Calculated properties

Ba4SbI5 (space group C2/m) / PBEsol / shear sound speed (polycrystalline) 1.082 km/s / Debye characteristic temperature from elastic data 97.92 K
CdHg2Te3 (space group I-4m2), (100) surface, 4.6 Å film / PBEsol / ionization potential (IP) 5.13 eV